Simulation summary

## diffusion of the W self-interstitial along the (211) twin boundary in C11b WSi2
RPBE results
remark: not checked against measurements; the defect's lowest form includes an antisite, and might come apart
segregation energy from the same defect in bulk WSi2 (negative if bound): -5.53 eV

## diffusion of the Si self-interstitial along the coincidence interface of tetragonal WSi2(110) with Si-terminated 3C-SiC(111), 4:9 coincidence cell, rotation angle 0.2°, SiC strained by -1.7% and -2.5%
r²SCAN results
remark: this method missed its lab check; an idealized interface
segregation energy from the same defect in bulk WSi2 (negative if bound): -4.20 eV

## diffusion of the Si self-interstitial along the coincidence interface of tetragonal WSi2(110) with Ti-terminated TiN(111), matched at 4:9 surface cells, rotated by 0.2°, TiN strained by 1.2% and 0.4%
PBEsol results
remark: the same calculation in r2SCAN missed its lab check; an idealized interface
segregation energy from the same defect in bulk WSi2 (negative if bound): -3.05 eV